| crystal | case | functional | remark | log10 of the ratio of the uptake rate on W(110) to that on Si3N4 at 150 °C | log10 of the ratio of the uptake rate on W(110) to that on Si3N4 at 250 °C | log10 of the ratio of the uptake rate on W(110) to that on Si3N4 at 350 °C |
|---|---|---|---|---|---|---|
| clean W(110) vs. a-Si3N4, σ(NH2) = 4.3 nm⁻², σ(NH) = 4.3 nm⁻² | initial uptake of HfCl4 after the inhibitor bis(dimethylamino)dimethylsilane (100 Pa; a layer with a one-molecule gap in each cell wherever it stays), precursor at 10 Pa | transition-state theory on rev-vdW-DF2//r²SCAN+rVV10 (no better than guessing on published processes) | this method missed its lab check on sticking probabilities; first steps on ideal surfaces, not a film's selectivity; one patch of a glass that a learned potential made; the slab has a lower form; this approach missed its lab check on selectivity; uptake on Si3N4 may be too high; uptake on W(110) may be too high | 0.0 | 0.0 | 0.0 |